Calculated properties

titanium disilicide (space group Fddd, No. 70), unsupported nanowire of diameter 0.56 nm with its axis along [001], made, with a the shortest axis and c the longest, 15 atoms per repeat, as Ti5Si10, 300 K, current along the wire by RPBE on rescaled r²SCAN geometries (remark: not checked against measurements; partly reconstructed from the ideal cut) → G_ball (ΔE_F = -0.2 eV) 0.708 G₀, G_ball (ΔE_F = -0.1 eV) 0.497 G₀, G_ball (ΔE_F = +0.1 eV) 0.444 G₀, G_ball (ΔE_F = +0.2 eV) 0.606 G₀
a-HfO2, reaction Hf-O + HBr → Hf-Br + H-O of one molecule with one Hf-O bond, at one 2.17 Å bond picked for a low transition state, with the attacked Hf bonded to 7 O, and the leaving O to 4 Hf at angles of 101°, 106° and 130° to the bond, before the molecule comes by r²SCAN+rVV10 (remark: a learned potential made the glass) → Bader atomic charge Q of the attacked hafnium centre 2.66 e, Bader charge on the leaving O atom -1.31 e
monoclinic gallium oxide, H–C complex (H_i–C_O), in its lowest form at each charge by HSE06 (remark: not checked against measurements) → formation energy change ΔE_form at the VBM for defect charge -1 and a -1.5% hydrostatic change in cell volume 144 meV, formation energy change ΔE_form at the VBM for defect charge -1 and a +1.5% hydrostatic change in cell volume -142 meV, ΔE_form (-2% biaxial strain, (001) plane, q = -1, E_F at VBM) 248 meV, ΔE_form (+2% biaxial strain, (001) plane, q = -1, E_F at VBM) -327 meV, ΔE_f (q = -1, E_F = E_VBM) at -1% strain under uniaxial stress along [100] 40 meV, ΔE_f (q = -1, E_F = E_VBM) at +1% strain under uniaxial stress along [100] -41 meV
NH2/NH-terminated amorphous Si3N4 (4.3 NH2/nm², 4.3 NH/nm²), reaction [C5H7O2]* + MoOF4 → F* + [C5H7O2]MoOF3 at a full inhibitor layer of acetylacetone (enol) (bound by Hacac + NH2* → C5H7O2* + NH3; 3.4 per nm²), less one molecule per cell,, 1.16 nm² cell, gas at 10 Pa by transition-state theory on r²SCAN+rVV10 (remark: not checked against measurements; an unconfirmed saddle; its edge-sharing tetrahedra may be unusually reactive; one patch of a glass that a learned potential made; the slab has a lower form; with estimated vibrations) → log10 of net reaction events per site per second at 250 °C, disregarding competing reactions -11.0, log10 of net reaction events per site per second at 400 °C, disregarding competing reactions -8.6, log10 of net reaction events per site per second at 550 °C, disregarding competing reactions -7.1
reaction Al(N(CH3)2)2* → Al(N(CH3)2)* + N(CH3)2* on Al-terminated γ-TiAl(110) by rev-vdW-DF2 → Al-N bond length in the transition state (breaking bond) 3.39 Å, TS imaginary mode frequency with a frozen slab (absolute value) 58 cm-1, net Bader charge of the adsorbate at the transition state -0.92 e, zero-point vibrational energy correction to the forward reaction barrier -0.06 eV
amorphous In-Ga-Zn oxide (In:Ga:Zn = 1:3:6), Zn atom (bonded to 4 O at 1.93 to 2.03 Å), defect-free, quenched sample 2 by r2SCAN (remark: such values missed their lab check; a learned potential made the glass; the sign means little, as η is near 1) → ⁶⁷Zn quadrupole coupling constant (C_Q) -14.7 MHz, electric field gradient asymmetry parameter 0.90
α-quartz SiO2 (space group P3221), Zr on Si's site next to a vacancy of Si, charge -1, spin 1/2, about C1 symmetry, nucleus: Si with 4 O at 1.61 to 1.62 Å, 4.15 Å from the atom with the most spin by DD-PBE0 on HSE06 geometries (remark: the isotropic part lacks core polarization) → A_iso(²⁹Si) -0.42 MHz, ²⁹Si anisotropic HFCC A_aniso (A∥ = A_iso + 2A_aniso) -0.25 MHz
low-density a-InGaZnO4 (ρ = 4.75 g/cm³), O atom (bonded to 2 In and 1 Ga; 3.32 Å from the defect) at an O vacancy holding two H (charge +2; as one H on metal and a hydroxyl; the missing O was bonded to 2 In, 1 Ga and 1 Zn; nearest metals Ga at 1.9 Å, In at 2.2 Å, In at 2.6 Å, Zn at 2.6 Å and Zn at 3.5 Å) by r2SCAN (remark: such values missed their lab check; a learned potential made the glass) → ¹⁷O quadrupole coupling constant (C_Q) 4.65 MHz, electric field gradient asymmetry parameter 0.47
diamond cubic silicon, Zn–Sb complex (Zn_Si–Sb_Si), charge 0, spin 1/2, about Cs symmetry, nucleus: Zn with 3 Si at 2.32 to 2.40 Å and 1 Sb at 2.57 Å, part of the defect, 2.39 Å from the atom with the most spin by r²SCAN on HSE06 geometries (remark: probably depends on the cell's size) → ⁶⁷Zn electric quadrupole coupling e²qQ/h -25.1 MHz, Voronoi spin population of the atom 0.101 electrons
ligand-exchange equilibrium [Sb(OH)6]⁻ + H2O2 ⇌ [Sb(HO2)(OH)5]⁻ + H2O in water, ligand, in any protonation state: peroxide by ωB97M-V/SMD//B3LYP-D4 with 12 explicit outer waters (remark: not checked against measurements, and ωB97M-V/SMD's mean absolute error on binding constants is 1.8 log units) → log K at 25 °C 1.9, standard Gibbs free energy change for the reaction at 25 °C -10.6 kJ/mol
monoclinic HfO2(010) between TiN(001) electrodes with 3.7 more O per nm², O atom (bonded to 2 Ti at 1.80 to 2.65 Å and 1 Hf at 1.96 Å; bonded to the added Ti; 1.8 Å into the monoclinic HfO2(010) from the electrode's outer plane) at Ti on Hf's site (3.2 Å into the monoclinic HfO2(010) from the electrode's outer plane) in a stack by PBEsol ΔSCF on r²SCAN geometries (remark: atoms' shifts narrowly missed their lab check; one small model of the interface; the oxide's binding energies are probably too high) → binding energy of the oxygen 1s core level from the Fermi energy, calibrated using one experimental line 529.89 eV
the gas-phase dissociation SiPhCl2⁺ → SiCl2⁺ + Ph by ωB97M-V//ωB97X-D3(BJ) (remark: not checked against measurements) → energy change on dissociation at 0 K 5.27 eV